Computed values

We ran rev-vdW-DF2 on AlH3 adsorbed on Mo(110) (remark: some starts fell apart, so it may be short-lived) and found that its ZPE change on adsorption is 0.07 eV, its net QTAIM charge on the adsorbate is -0.21 e, its adsorbate-induced work function change, one adsorbate per 1.12 nm² is 0.15 eV and its maximum harmonic vibrational wavenumber of the adsorbate is 1882 cm^-1.
We ran ωB97X-D3(BJ) on gaseous RuO2F2⁻ (doublet, anion of: difluorodioxoruthenium) and found that its distance from central Ru to ligand O is 1.694 angstrom, its distance from central Ru to ligand F is 1.912 angstrom, its angle subtended at Ru by two F atoms is 85 degrees, its minimum bond angle θ(F–Ru–O) is 112 degrees, its largest ∠F–Ru–O is 113 degrees and its angle subtended at Ru by two O atoms is 117 degrees.
We ran rev-vdW-DF2 on an ordered monolayer of the silanetriol C18H40O3Si (O-H* + R-Si(OH)3 → O-Si(OH)2R* + H2O, R = octadecyl) on β-Si3N4(0001) with 6.0 OH and 6.0 NH per nm² (2 molecules per nm², 1 per cell) (remark: the silanes aren't cross-linked) and found that its number of gauche defects in the tails is 0 per cell, its average number of bonds to the surface is 1 per molecule and its Si(molecule)–O(surface) bond length is 1.65 angstrom.
When tetragonal (P42/nmc) ZrO2 with Gd on 6.25% of the cation sites and compensating vacancies on 1.56% of the O sites (clamped to the polar phase's (111) plane at -3% biaxial strain, in its own lowest orientation, one quasi-random Zr30Gd2O63 cell) is calculated with r2SCAN+rVV10 (remark: the tetragonal cell is distorted, and is tetragonal only on average), the ECN of Gd is 7.6, the average bond distance of Gd to its bonded neighbors is 2.345 angstrom, the ECN of Zr is 6.4, the average bond distance of Zr to its bonded neighbors is 2.134 angstrom, the ECN of O is 3.3 and the average bond distance of O to its bonded neighbors is 2.144 angstrom.
When Sb_Ni in NiSi(111) (Ni/Si-terminated, site depth 0.5 Å) (c > a > b cell setting) is calculated with rev-vdW-DF2 (remark: this method missed its lab check on pure metals; a host atom moved far off its site; metastable, as the impurity lies lower away from the site), the Sb_Ni defect formation energy with chemical potentials from gas-phase SbH3 minus 3/2 H2 for Sb and the ferromagnetic elemental solid for Ni is -0.55 eV.
When the H interstitial (H_i) in C in Fd-3m, cubic (charge -1, defect conc. 1E20 cm-3, w/o free-carrier scattering) is calculated with PBEsol (partly with r2SCAN force constants) + T-matrix and Boltzmann transport (remark: the same calculation in r2SCAN missed its lab check on dopants that give free carriers; from a small supercell, whose images affect the defect strongly), the κL (300 K, boundary MFP 20 nm) is 70.2 W/(m·K), the κL (300 K, boundary MFP 100 nm) is 221 W/(m·K) and the κL (300 K, boundary MFP 1000 nm) is 559 W/(m·K).
When an O atom (neighbours Ga at 1.81 Å (which has 4 O), Ga at 1.89 Å (4 O), In at 2.19 Å (6 O); 2.63 Å from the defect) at an O vacancy (charge +1; the missing O was bonded to 2 Ga and 1 Zn; nearest metals Ga at 1.8 Å, Ga at 1.8 Å, Zn at 2.2 Å, Ga at 3.2 Å and In at 3.4 Å) in low-density a-InGaZnO4 model with ρ = 5.24 g·cm⁻³ is calculated with HSE06 on r2SCAN geometries (remark: a learned potential made the glass; this form is never the stable one in HSE06), the s-projected atomic spin population (PAW sphere) is 0.006 electrons and the p contribution to the atom's net spin in its projector augmented-wave (PAW) sphere is 0.048 electrons.
When the third intermediate in the aqueous oxidation of the Ge-Te bond of GeH2(OH)-TeGeH3 (a cluster model of GeTe) by H2O2 (3 further explicit waters, etchant at 1 mol/L, multistep oxidation; at this point: with the bond whole after the oxidant has split) is calculated with ωB97M-V/SMD//B3LYP-D4, the Wiberg bond order between the central Ge and the leaving Te is 0.75, the partial charge on the central Ge from IAO population analysis is 0.81 e and the IAO charge q(Te) of the leaving atom is 0.83 e.
We ran r2SCAN with HSE06 band edges on the Na interstitial (Na_i) in ferroelectric TaLiO3 in R3c, rhombohedral (using elemental reference phases for the atomic chemical potentials) (remark: a lower state may be missing; the guest may have taken a host atom's site; not checked against measurements) and found that its defect formation energy at mid-gap is -1.43 eV and its defect charge state q (EF at midgap) is 1 e.
When the CsCl-type NiAl Σ3 (112)[1-10] symmetric tilt boundary with Cu replacing Al (solute coverage of 1.24 nm⁻²) is calculated with LAK + Landauer transport (remark: the same calculation in r2SCAN missed its lab check on pure metals' clean boundaries; may not be converged), the impurity-induced excess boundary resistance (resistance × area) is 0.021 fΩ m², the areal resistance is 0.327 fΩ m², the ⟨R⟩, average electron reflection probability is 25.5 % and the Landauer conductance per unit area is 0.7795 ×10¹⁵ S/m².
When the gas-phase ion-pair formation e⁻ + FeCp(OH) → Fe(OH)⁺ + Cp⁻ + e⁻ is calculated with PBE0-D3(BJ)//ωB97X-D3(BJ) (remark: not checked against measurements), the thermochemical onset at 0 K is 9.42 eV.
When adsorbed NH3 on rutile SnO2(110) after fluorination to 4.7 terminal plus 4.7 bridging F per nm² (molecular adsorbate, areal density 0.78 nm⁻²) is calculated with r2SCAN+rVV10, the net atoms-in-molecules (Bader) charge on the adsorbate is 0.23 e and the E_vac(after adsorption) − E_vac(before adsorption) is -0.87 eV.